Calculated properties

Within hybrid DFT (HSE06), the C-F pair (CAl–FO) in α-Al$_{2}$O$_{3}$ (charge +1, spin 1/2, about C1 symmetry, nucleus: Al with 5 O at 1.83 to 2.13 Å and 1 F at 1.85 Å, 3.17 Å from the atom with the most spin) is found to have a quadrupole coupling eQVzz/h of ²⁷Al of -6.85 MHz, a field-gradient asymmetry η of 0.31, a net spin on the atom (in its Voronoi cell) of 0.007 electrons, a net s spin on the atom (in its PAW sphere) of 0.002 electrons, a net p spin on the atom (in its PAW sphere) of 0.003 electrons and a net d spin on the atom (in its PAW sphere) of 0.001 electrons.
Within hybrid DFT (HSE06), the C-Li pair (CN–LiAl) in 2H-AlN (charge -2, spin 1/2, about C3v symmetry, nucleus: Al with 1 C at 1.89 Å and 3 N at 1.89 to 1.94 Å, 1.89 Å from the atom with the most spin, mean of 3 alike) is found to have a quadrupole coupling eQVzz/h of ²⁷Al of -10.2 MHz, a field-gradient asymmetry η of 0.61, a net spin on the atom (in its Voronoi cell) of 0.013 electrons, a net s spin on the atom (in its PAW sphere) of -0.004 electrons, a net p spin on the atom (in its PAW sphere) of -0.003 electrons and a net d spin on the atom (in its PAW sphere) of 0.007 electrons.
Within r2SCAN on HSE06 geometries, Al on Zr's site next to Si on Hf's site in HfZrO4 in Pc (polar orthorhombic phase, Hf and Zr in alternate (001) planes, charge 0, spin 1/2, about C1 symmetry, nucleus: Al with 6 O at 1.91 to 2.12 Å, part of the defect, 4.34 Å from the atom with the most spin) (remark: a lower, rearranged state exists) is found to have a quadrupole coupling eQVzz/h of ²⁷Al of 3.14 MHz and a net spin on the atom (in its Voronoi cell) of 0.000 electrons.
The Al-H pair (Al$_{Hf}$–H$_{i}$) in o-HfO$_{2}$ in Pca2$_{1}$ (charge -1, spin 1/2, about C1 symmetry, nucleus: Al with 6 O at 1.87 to 2.04 Å, part of the defect, 3.9 Å from the atom with the most spin) was studied in r2SCAN on HSE06 geometries (remark: this charge is never the stable one; the electron may be partly the host's own), where its quadrupole coupling eQVzz/h of ²⁷Al equals 2.87 MHz and its net spin on the atom (in its Voronoi cell) equals 0.000 electrons.
Al on In's site next to N on O's site in bixbyite In2O3 in Ia-3 (charge 0, spin 1/2, on the In site with 6 O at a mean 2.18 Å, about C1 symmetry, nucleus: Al with 5 O at 1.96 to 2.02 Å and 1 N at 2.01 Å, part of the defect, 2.01 Å from the atom with the most spin) was studied in DD-PBE0 on HSE06 geometries, where its quadrupole coupling eQVzz/h of ²⁷Al equals -5.95 MHz and its net spin on the atom (in its Voronoi cell) equals -0.006 electrons.